formula & symmetry & theory & remark & elastic constant C33 [GPa] & elastic constant C44 [GPa] & Poisson's ratio (Hill average) & longitudinal speed of sound in a polycrystal [km/s] & transverse speed of sound in a polycrystal [km/s] & elastic Debye temperature [K] \\
\hline
MoReSi & P-62m & DFT-PBEsol & - & 467.7 & 130.2 & 0.380 & 5.630 & 2.478 & 345.9 \\
Pb$_{3}$ZnS$_{3}$Te & #160 & BLYP & doubtful: it relaxed to a cell whose proportions differ from the given one's by over 8% & 10.83 & 7.97 & 0.355 & 2.111 & 1.000 & 103.2 \\